[DFT-r2SCAN] ordered Sr3.5Ca0.5RhO6 [R32, rhombohedral]: electron band mass = 6.10 m_e